[HSEsol] Sr2ZnO2Br2 [I4/mmm]: mean atomic volume = 19.4 Å3/atom